DFT results

## Ga (Cmcm)
r2SCAN results
modulus of elasticity in shear: 21.4 GPa
Young's modulus (Y): 57.7 GPa
transverse contraction ratio: 0.35
theoretical density: 6.39 g cm⁻³
inverse volume compressibility: 61.7 GPa
elastic anisotropy (universal index): 2.9
experimental value: Ga (Cmce): Poisson's ratio = 0.235, bulk modulus = 57 GPa (298 K); Ga (complex, Cmce): density = 5.91 g/cm³ (298 K); Ga (pseudotetragonal, Cmce): shear modulus = 37.5 GPa (273 K), Young's modulus = 92.6 GPa (273 K)

## orthorhombic WIn2BiO8 (Cmmm)
r2SCAN results
modulus of elasticity in shear: 72.7 GPa
Young's modulus (Y): 191 GPa
transverse contraction ratio: 0.31
theoretical density: 7.99 g cm⁻³
inverse volume compressibility: 164 GPa
elastic anisotropy (universal index): 1.9

## hexagonal Y4SeS3 (P6_3/mmc)
r2SCAN results
modulus of elasticity in shear: 48.2 GPa
Young's modulus (Y): 124 GPa
transverse contraction ratio: 0.28
theoretical density: 5.04 g cm⁻³
inverse volume compressibility: 94.2 GPa
elastic anisotropy (universal index): 0.73

## orthorhombic Co6VTi5 (Immm)
r2SCAN results
modulus of elasticity in shear: 87.7 GPa
Young's modulus (Y): 224 GPa
transverse contraction ratio: 0.28
theoretical density: 6.79 g cm⁻³
inverse volume compressibility: 167 GPa
elastic anisotropy (universal index): 0.02

## cubic Sc2Zn5Ba3O11 (F-43m)
r2SCAN results
modulus of elasticity in shear: 51.1 GPa
Young's modulus (Y): 133 GPa
transverse contraction ratio: 0.31
theoretical density: 5.72 g cm⁻³
inverse volume compressibility: 114 GPa
elastic anisotropy (universal index): 0.32

## orthorhombic ScAgBaTe2Se (Cmcm)
r²SCAN+rVV10 results
modulus of elasticity in shear: 26.5 GPa
Young's modulus (Y): 67.1 GPa
transverse contraction ratio: 0.26
theoretical density: 6.08 g cm⁻³
inverse volume compressibility: 47.1 GPa
elastic anisotropy (universal index): 0.13

## orthorhombic GaTi3C (Cmcm)
r2SCAN results
modulus of elasticity in shear: 115 GPa
Young's modulus (Y): 277 GPa
transverse contraction ratio: 0.21
theoretical density: 5.33 g cm⁻³
inverse volume compressibility: 155 GPa
elastic anisotropy (universal index): 0.15

## triclinic C8H22CeCl3O3 (P-1)
r²SCAN+rVV10 results
modulus of elasticity in shear: 5.4 GPa
Young's modulus (Y): 14.1 GPa
transverse contraction ratio: 0.30
theoretical density: 1.83 g cm⁻³
inverse volume compressibility: 10.7 GPa
elastic anisotropy (universal index): 2.0

## rhombohedral GaSb (R-3m)
r²SCAN+rVV10 results
modulus of elasticity in shear: 32.7 GPa
Young's modulus (Y): 81.4 GPa
transverse contraction ratio: 0.25
theoretical density: 5.55 g cm⁻³
inverse volume compressibility: 53.7 GPa
elastic anisotropy (universal index): 0.42
experimental value: GaSb (cubic, F-43m): density = 5.61 g/cm³; GaSb (phase not stated): shear modulus = 34.2 GPa (isotropic average); GaSb (sphalerite, F-43m): Young's modulus = 76 GPa; GaSb (zincblende, F-43m): Poisson's ratio = 0.31, bulk modulus = 56.3 GPa

## tetragonal Ag2RhY (I4/mmm)
r2SCAN results
modulus of elasticity in shear: 41.5 GPa
Young's modulus (Y): 111 GPa
transverse contraction ratio: 0.34
theoretical density: 9.26 g cm⁻³
inverse volume compressibility: 111 GPa
elastic anisotropy (universal index): 1.9

## tetragonal AuSrSi3 (I4mm)
r2SCAN results
modulus of elasticity in shear: 46.4 GPa
Young's modulus (Y): 119 GPa
transverse contraction ratio: 0.28
theoretical density: 6.31 g cm⁻³
inverse volume compressibility: 89.6 GPa
elastic anisotropy (universal index): 0.27

## monoclinic In5Se6 (C2/m)
r²SCAN+rVV10 results
modulus of elasticity in shear: 26.6 GPa
Young's modulus (Y): 68.0 GPa
transverse contraction ratio: 0.28
theoretical density: 6.29 g cm⁻³
inverse volume compressibility: 50.5 GPa
elastic anisotropy (universal index): 0.29

## olshanskyite (Ca2[B3O3(OH)6](OH)·3H2O)
r2SCAN results
modulus of elasticity in shear: 30.2 GPa
Young's modulus (Y): 76.1 GPa
transverse contraction ratio: 0.26
theoretical density: 2.25 g cm⁻³
inverse volume compressibility: 52.1 GPa
elastic anisotropy (universal index): 0.55

## tetragonal PtPdNiTa (I-4m2)
r2SCAN results
modulus of elasticity in shear: 109 GPa
Young's modulus (Y): 285 GPa
transverse contraction ratio: 0.31
theoretical density: 15.7 g cm⁻³
inverse volume compressibility: 255 GPa
elastic anisotropy (universal index): 0.66

## BaLa2MnSe5 (I4/mcm)
r²SCAN+rVV10 results
modulus of elasticity in shear: 26.8 GPa
Young's modulus (Y): 68.8 GPa
transverse contraction ratio: 0.28
theoretical density: 5.83 g cm⁻³
inverse volume compressibility: 52.9 GPa
elastic anisotropy (universal index): 0.06

## monoclinic SnHgAg2Se2S2 (C2)
r²SCAN+rVV10 results
modulus of elasticity in shear: 12.1 GPa
Young's modulus (Y): 33.0 GPa
transverse contraction ratio: 0.37
theoretical density: 6.11 g cm⁻³
inverse volume compressibility: 41.6 GPa
elastic anisotropy (universal index): 1.3